According to ωB97M-V//ωB97X-D3(BJ), the gas-phase dissociation MnCp(CO)(NCMe)⁻ (rearranged) → Mn(CO)(NCMe) + Cp⁻ (NCMe: acetonitrile) (remark: not checked against measurements; a ground state's spin is unsure; the ion may have a lower form; spin-contaminated) has a dissociation energy at 0 K of 2.20 eV.

According to PBEsol on HSE06 geometries, the complex formed by a F dopant on an O site and a N dopant on an O site in θ-Al$_{2}$O$_{3}$ (charge +1, spin 1/2, on the O site with 3 Al at a mean 1.83 Å and the O site with 3 Al at a mean 1.79 Å, about C1 symmetry, nucleus: O with 3 Al at 1.76 to 1.90 Å, 2.62 Å from the atom with the most spin) has an isotropic hyperfine parameter a for ¹⁷O of -18.8 MHz, an electron–nuclear dipolar coupling constant T for ¹⁷O (A∥ = A$_{iso}$ + 2T) of -13.5 MHz, a quadrupolar coupling constant χ of oxygen-17 of 2.32 MHz and a spin-up minus spin-down electron count in the atom's Voronoi cell of 0.082 electrons.

According to PBEsol on HSE06 geometries, a La dopant on a Hf site in zircon-type HfO$_{4}$Si (charge +1, spin 1, about C1 symmetry, nucleus: O with 1 Si at 1.66 Å and 2 Hf at 2.19 to 2.29 Å, 2.25 Å from the atom with the most spin) (remark: the defect's images may have set the spin's place) has an isotropic hyperfine parameter a for ¹⁷O of -16.9 MHz, an electron–nuclear dipolar coupling constant T for ¹⁷O (A∥ = A$_{iso}$ + 2T) of -24.8 MHz and a spin-up minus spin-down electron count in the atom's Voronoi cell of 0.311 electrons.

At the ωB97X-D3(BJ) level, the TS for the homogeneous vapor-phase exchange of ligands that converts PtHCl(CO)$_{2}$ and SiH$_{4}$ into PtH$_{2}$(CO)$_{2}$ and SiH$_{3}$Cl (S = 0 pathway, step 2 of 2) shows a d(Pt–Cl) for the bond broken by the reaction of 2.43 Å, a MBO(Pt–Cl) for the bond broken during the reaction of 0.35, a d(Si–H) for the bond broken by the reaction of 3.48 Å, a MBO(Si–H) for the bond broken during the reaction of 0.00, a Pt–H distance (bond formed in the reaction) of 1.56 Å and a bond order (Mayer) of the Pt–H bond formed on going from reactants to products of 0.89.

According to hybrid DFT (HSE06), an O vacancy near the interface of Al2O3 on In-terminated InP(001) (4.6 Å into the amorphous Al2O3 from interface 1, the upper cation-terminated (001) face of InP against Al2O3, at a site bonded to 3 Al) (remark: one site in one model; one charge is only metastable; a charge may be bound only by the small cell; a lower structure may be missing; this method missed its lab check) has a thermodynamic charge transition level ε(+2/+1) referenced to the InP valence band maximum of 2.82 eV, a depth of the (+2/+1) level below the InP conduction band minimum of -1.50 eV, a (+2/+1) charge transition level above the VBM of amorphous Al$_{2}$O$_{3}$ of 4.33 eV, an E$_{c}$ − E(+2/+1), amorphous Al$_{2}$O$_{3}$ of 1.11 eV, a thermodynamic charge transition level ε(+2/0) referenced to the InP valence band maximum of 2.67 eV and a depth of the (+2/0) level below the InP conduction band minimum of -1.35 eV.

According to HSE06 on r²SCAN geometries, an O atom (bonded to 4 In; 3.52 Å from the defect) at an O vacancy holding one H (charge +1; as H on metal; the missing O was bonded to 1 In and 2 Ga; nearest metals Ga at 1.7 Å, Ga at 2.2 Å, In at 2.3 Å, In at 3.0 Å and Zn at 3.4 Å) in amorphous oxide with a metal composition of In:Ga:Zn = 2:1:1 (remark: such values missed their lab check; a learned potential made the glass) has a C_Q (e²qQ/h) of ¹⁷O of 2.39 MHz.

At the DFT (r2SCAN) level, a Ga atom (bonded to 4 O; 3.86 Å from the defect) at interstitial H (charge -1; as a hydroxyl; nearest metals Ga at 2.3 Å, Zn at 2.3 Å, Zn at 2.6 Å, Zn at 2.7 Å and Zn at 2.8 Å) in amorphous oxide with a metal composition of In:Ga:Zn = 1:3:6 (remark: not checked against measurements; a learned potential made the glass; metals trap two of the electrons, and in HSE06 such forms are almost never as stable as charge +1; without the cell's charged background, about 0.2 eV higher per unit of positive charge; with the core hole its sign may differ) shows an initial-state contribution to the Ga 1s binding energy shift from the average over Ga atoms in the defect-free film of 0.09 eV and a ΔE$_{B}$(Ga 1s, initial state) with respect to the same site in the defect-free cell of 0.07 eV.

At the DFT (LDA) level, wurtzite Zn0.67Mg0.33O with In on 8.33% of the cation sites and compensating vacancies on 4.17% of the cation sites (stress-free, one quasi-random Zn26Mg16In4O48 cell, uniform polarization reversal through the layered hexagonal structure) (remark: the same calculation in r2SCAN+rVV10 missed its lab check; real films switch at far lower fields) shows an ideal coercive field from the steepest point of the switching energy profile, forward of 3.1 MV/cm and a backward intrinsic coercive field (maximum-slope estimate from the switching path) of 3.0 MV/cm.

At the r²SCAN on r²SCAN+rVV10 geometries level, a surface Cu atom (bonded to 9 Cu, and to N of the adsorbate; 0.2 Å above the adsorbate-free surface's top heavy atom; one of 2 alike) beside intact adsorbed SiMe(NMe2)3 on bare Cu(111) (coverage 1.14 per nm²) shows a ground-state q$_{Bader}$(Cu) of 0.12 e and a Bader charge of Cu with the core hole (hole charge included) of 0.61 e.

According to ωB97M-V/SMD//B3LYP-D4, the wet-etch step in which H$_{3}$PO$_{4}$ and H$_{3}$O⁺ in water jointly break the Si-O bond of the SiO$_{2}$ cluster model Si(OH)$_{2}$F-OSiH$_{3}$ (with 3 extra water molecules treated explicitly, 1 mol L⁻¹ preassembled etchant, via an associative pathway) (remark: this method missed its lab check; in ωB97M-V/SMD it lies below a neighboring minimum, so is no barrier from that side) has a TS2 free energy vs. free reactants (2 H transfers, 25 °C) of 68.3 kJ mol⁻¹ and a ΔG(separated reactants → Si-O cleavage TS3) at 25 °C of 67.8 kJ mol⁻¹.

According to ωB97M-V//ωB97X-D3(BJ), the gas-phase oxygen transfer Pt(PF3)3 + N2O → PtO(PF3)3 + N2 (remark: this method missed its lab check on transition metals' reaction enthalpies; a species has a lower, rearranged form; strong spin-orbit coupling is left out; a species is a high-lying triplet, not what would really form) has an enthalpy change from reactants to products at 298 K of 70.6 kJ mol⁻¹, a Gibbs free energy of reaction at 100 °C and 1 bar of 62.0 kJ mol⁻¹, a Gibbs free energy of reaction at 200 °C and 1 bar of 59.7 kJ mol⁻¹, a Gibbs free energy of reaction at 300 °C and 1 bar of 57.4 kJ mol⁻¹ and a Gibbs free energy of reaction at 400 °C and 1 bar of 54.9 kJ mol⁻¹.

According to DFT (r2SCAN), an O atom (bonded to 2 In and 2 Zn; 3.59 Å from the defect) at interstitial H (charge -1; as H on metal; nearest metals Zn at 1.9 Å, In at 1.9 Å, Zn at 2.1 Å, Zn at 2.2 Å and In at 3.4 Å) in amorphous oxide with a metal composition of In:Ga:Zn = 2:1:3 (remark: not checked against measurements; a learned potential made the glass; usually not the lowest form at this charge; includes a lasting rearrangement of the glass; without the cell's charged background, about 0.2 eV higher per unit of positive charge; with the core hole its sign may differ) has an initial-state contribution to the O 1s binding energy shift from the average over O atoms in the defect-free film of -0.23 eV and a ΔE$_{B}$(O 1s, initial state) with respect to the same site in the defect-free cell of -0.06 eV.

At the DD-PBE0 on HSE06 geometries level, Re on Si's site in beta-Si3N4 (P63/m) (charge +2, spin 1/2, about Cs symmetry, nucleus: Si with 4 N at 1.70 to 1.80 Å, 3.09 Å from the atom with the most spin, mean of 2 alike) shows a spin-up minus spin-down electron count in the atom's Voronoi cell of 0.009 electrons.

According to optB88-vdW//rev-vdW-DF2, cod adsorbed on Al/Cu-terminated η2-CuAl(001) (axes b < c < a) (cod: 1,5-cyclooctadiene) (remark: the same calculation in rev-vdW-DF2 missed its lab check on binding energies) has a G$_{ads}$ (harmonic), 10 Pa, 200 °C of -0.19 eV, a G$_{ads}$ (harmonic), 10 Pa, 300 °C of 0.10 eV and a G$_{ads}$ (harmonic), 10 Pa, 400 °C of 0.38 eV.

At the ωB97M-V/C-PCM//B3LYP-D4 level, the aqueous cleavage of the Al-O bond of [Al(OH)3-OSi(OH)3]⁻ (a cluster model of a silicate of Al) by water (model with 3 extra explicit waters, bond hydrolysis in pure water) (remark: this method missed its lab check; the metal has fewer neighbors than in many solids, so may react far more easily than its film; the metal may hold too few waters; ωB97M-V's barriers on metals are below measured ones; forms with a further bridge, which can be much lower, were left out) shows a Gibbs free energy of activation ΔG‡ at 25 °C for the greatest climb from the reactants or any previously reached minimum of 56.7 kJ mol⁻¹ and a log10(k$_{Eyring}$/s⁻¹) per bond at 25 °C in pure water of 2.9.

At the LAK ΔSCF on r²SCAN geometries level, a Zn atom (neighbours O at 2.00, 2.00, 2.19 and 2.28 Å; H at 1.59 Å; nearest metal Zn at 2.96 Å; 1.59 Å from the defect) at interstitial H (charge -1; as H on metal; nearest metals Zn at 1.6 Å, Ga at 1.7 Å, Zn at 3.0 Å, Ga at 3.2 Å and In at 3.3 Å) in a-InGaZnO$_{4}$ (cooling rate 3 K/ps) (remark: not checked against measurements; a learned potential made the glass; usually not the lowest form at this charge; without the cell's charged background, about 0.2 eV higher per unit of positive charge) shows a Zn 2p XPS binding energy shift vs. the mean over Zn atoms in the defect-free film of 0.37 eV.

According to DFT (r2SCAN), the complex formed by a N dopant on an O site and an O vacancy in cubic O$_{3}$Y$_{2}$ (Ia$\bar{3}$, No. 206) (charge -1, C1 symmetry, atom: the defect's N, with 4 Y as neighbours) has an Einstein wavenumber ν̃_E in the stiffest direction with the remaining atoms held fixed of 562 1/cm, an Einstein wavenumber along the intermediate principal axis (all other atoms fixed) of 507 1/cm and an Einstein wavenumber along the softest principal axis (all other atoms fixed) of 434 1/cm.

According to DFT (r2SCAN), (Be, Hf)-codoped w-AlN with Be on 12.5% and Hf on 12.5% of cation sites (no applied stress, one quasirandom Al$_{36}$Be$_{6}$Hf$_{6}$N$_{48}$ supercell, lowest-energy route found for polarity inversion of 48 f.u., path unconstrained) (remark: not checked against measurements) has a polarisation switching barrier of 56.4 meV per formula unit.

According to hybrid DFT (HSE06), interstitial O near the interface of orthorhombic Hf0.5Zr0.5O2(100) on amorphous SiO2 (3.0 Å into the orthorhombic Hf0.5Zr0.5O2 from interface 2, bonded to 1 Hf + 2 Zr at charge +1, bonded to 1 Hf + 2 Zr at charge -2) (remark: one site in one model; a metastable level; the defect moves or rebonds away from this site; its depth differs with its charge; this method missed its lab check; includes rebonding) has an ε$_{vert}$(-1 → -2) − E$_{VBM}$(orthorhombic Hf$_{0.5}$Zr$_{0.5}$O$_{2}$) of 3.59 eV, a relaxation energy after the vertical transition from charge -1 to -2 of 1.82 eV, an ε$_{vert}$(-2 → -1) − E$_{VBM}$(orthorhombic Hf$_{0.5}$Zr$_{0.5}$O$_{2}$) of 0.24 eV, a relaxation energy after the vertical transition from charge -2 to -1 of 1.52 eV and an offset ΔQ of the potential energy minima in the configuration coordinate diagram, -1/-2 of 4.9 amu^½ Å.

According to optB88-vdW//rev-vdW-DF2, POF$_{3}$* on Rh(100) (remark: the same calculation in rev-vdW-DF2 missed its lab check) has an E$_{ads}$ (negative if bound) of -0.84 eV and a formation energy w.r.t. H$_{2}$O(g) + PH$_{3}$(g) + HF(g) + H$_{2}$(g) of -2.76 eV.

At the r²SCAN + Landauer transport level, Zn substituting for Cu at the Σ5 (310)[001] symmetric tilt grain boundary in θ-CuAl2 (with 2.2 solute atoms per square nanometre) (remark: this method missed its lab check on pure metals' clean boundaries; may include another fault beside the boundary; the solute hardly binds there; the solute's site lies off the boundary plane; may not be converged) shows an excess specific resistance relative to the clean boundary of 0.032 fΩ m², a RA of 0.535 fΩ m², a mean reflection coefficient for electrons of 33.1 % and an areal Landauer conductance of 0.6190 ×10¹⁵ S/m².

According to DFT (r2SCAN), the complex formed by a Ge dopant on a Ga site and a Li dopant on a Ga site in wurtzite GaN (P6$_{3}$mc, No. 186) (overall spin moment 1 μB when the defect charge is 0, 0 μB when it is -1) (remark: such energies were too low in their lab check) has a vertical emission energy for radiative capture of an electron by the defect in charge state 0 of 1.44 eV and a vertical hole photoionization energy of the defect in charge state 0 of 0.93 eV.

According to rev-vdW-DF2, the band of the rock of CH3 bonded to C (mixed with the skeletal bend at CH bonded to two C and N; the 7th highest in wavenumber of 8 such; one mode per cell) at the reacting site after the step SiH3(NiPr2) → SiH3* + NiPr2* on bare molybdenum (110) substrate (simulation cell of 1.1 nm²) (remark: not checked against measurements; the product may have lower forms) has an IR intensity per cell with the field normal to the surface of 0.9 km/mol.

At the LAK with a full core hole on r²SCAN geometries level, an O atom (of a hydroxyl; neighbours In at 2.19 Å (which has 5 O), In at 2.31 Å (6 O), In at 2.47 Å (5 O); H at 0.974 Å; 0.97 Å from the defect) at interstitial H (charge +1; as a hydroxyl; nearest metals In at 2.6 Å, In at 2.7 Å, In at 3.1 Å, In at 3.3 Å and In at 3.4 Å) in In$_{2}$O$_{3}$ with an amorphous structure (1 eV smearing, energy calibration from the experimental ZnO peak position) (remark: not checked against measurements; a learned potential made the glass; includes a lasting rearrangement of the glass) shows an oxygen K-edge photoabsorption cross section at peak 1 of 3 of 1.13 Mb, an O K-edge XAS peak cross-section (peak 2 of 3) of 1.02 Mb and an O K-edge XANES peak cross-section (peak 3 of 3) of 0.41 Mb.

According to PBE0-D3(BJ)/SMD//B3LYP-D4, the aqueous cleavage of the Si-O bond of SiF-O at a bridgehead of the cage Si(OSiH2O)3SiH (a cluster model of SiO2) by HF with H3O⁺ (with 3 extra water molecules treated explicitly, 1 mol L⁻¹ preassembled etchant, via an associative pathway) (remark: this method missed its lab check) has a reactant-complex free energy at 25 °C, referenced to the free reactants of 35.8 kJ mol⁻¹, a ΔG$_{TS1}$ referenced to the separate reactants (Si–F bond making and H transfer, T = 25 °C) of 73.2 kJ mol⁻¹, a ΔG of the first intermediate (adduct) vs. separated reactants at 25 °C of 61.3 kJ mol⁻¹, a relative free energy at 25 °C of the adduct formed as the second intermediate, with the sum of the isolated reactants set to zero of 55.1 kJ mol⁻¹ and a ΔG$_{PC}$ relative to isolated reactants (T = 25 °C) of 14.7 kJ mol⁻¹.

According to rev-vdW-DF2, the reaction Si$_{3}$H$_{8}$* + Cl* → SiH$_{3}$SiH$_{2}$SiH$_{2}$* + HCl* on Si-terminated TaSi$_{2}$(10$\bar{1}$2) precovered with 7.9 Cl per nm² (A = 1.53 nm²) (remark: this method missed its lab check on clean surfaces' barriers; the layer has a lower arrangement that the search missed; the barrier may be too high, as the path starts above the reactants' lowest state; the surface itself rearranges; the layer rearranges into a higher form than its reference, and a lower one may exist; may include a further rebuilding of the surface; the clean surface was searched harder than the layer; it binds differently on the clean surface; the clean surface's value is doubtful) has a ΔE$_{TS}$ relative to the clean surface (gas-phase reference for both) of 3.27 eV.

At the rev-vdW-DF2//r²SCAN+rVV10 level, the etch step (*Br)(*P)InBr2 → the surface without it + InBr3(g) (InBr3 leaving; once the site has reacted with 3 Br2) on clean InP(110) (cell area 1.47 nm²) (remark: not checked against measurements; it's only for a move to another site; the saddle may be that of another motion) shows a forward activation energy of 0.54 eV, a reverse activation energy from an intermediate of 1.22 eV and an overall barrier height with desorption, max(E$_{j}$ − E$_{i}$) for state j after state i of 1.99 eV.

According to r²SCAN on HSE06 geometries, the complex formed by a Si dopant on an Al site and a N vacancy in wurtzite AlN (P6$_{3}$mc, No. 186) (charge -3, spin 1/2, about Cs symmetry, nucleus: Al with 4 N at 1.81 to 1.93 Å, 3.24 Å from the atom with the most spin, mean of 2 alike) (remark: the isotropic part lacks core polarization) has a ²⁷Al isotropic hyperfine coupling constant of -5.20 MHz and a ²⁷Al dipolar hyperfine coupling b (A$_{∥}$ = a$_{iso}$ + 2b) of 0.23 MHz.

According to ωB97M-V//r²SCAN+rVV10, the ligand transfer F* + HCl → Cl* + HF, which hands Cl to the added Ga atom (originally bonded to 6 F) on GaF$_{3}$(01$\bar{1}$2) with a single extra GaF$_{3}$ formula unit (cell area 2.01 nm²) (remark: r2SCAN+rVV10 missed its lab check on barriers; a barrierless path may exist; a surface atom is also pulled from its site; the product has a lower form; the saddle may be that of another motion) has an overall barrier height with desorption, max(E$_{j}$ − E$_{i}$) for state j after state i of 1.32 eV.

According to PBEsol (partly with r²SCAN force constants) + T-matrix and Boltzmann transport, Re on Si's site in 4H-SiC (P63mc) (4H polytype, hexagonal (h) Si site, charge +1, 2 unpaired electrons, no free-carrier scattering, 1e20 defects/cm³, averaged over directions) (remark: the same calculation in r2SCAN missed its lab check on dopants that give free carriers; the defect's scattering is probably a little low; leaves out scattering by the defect's spin or reorientation; from a small supercell, whose images affect the defect strongly) has a lattice thermal conductivity (LTC) at T = 200 K of 170 W m-1 K-1, a lattice thermal conductivity (LTC) at T = 400 K of 102 W m-1 K-1 and a lattice thermal conductivity (LTC) at T = 600 K of 75.5 W m-1 K-1.

According to r²SCAN+rVV10, Zn/Sn co-substituted GaN in the layered hexagonal phase, kept flat, with cation-site fractions of 8.33% and 8.33%, respectively (zero stress, one Ga$_{40}$Zn$_{4}$Sn$_{4}$N$_{48}$ special quasirandom structure (SQS)) has an effective coordination number around Ga of 3.5, a mean bond length of gallium atoms of 1.940 Å, an effective coordination number around Zn of 3.3, a mean bond length of zinc atoms of 1.998 Å, an effective coordination number around Sn of 4.4 and a mean bond length of tin atoms of 2.072 Å.

According to r²SCAN+rVV10, a free-standing (101) film of 6 cation layers cut from tetragonal (P42/nmc) HfO2 (indexed on a 3.6 × 3.6 × 5.2 Å cell, bare, doped with 2 In for Hf and 1 O vacancy per 45 Å² cell, dopants in the middle layers) (remark: not checked against measurements; the doped film is only metastable) has a distance from the O vacancy to the nearest In atom of 4.10 Å.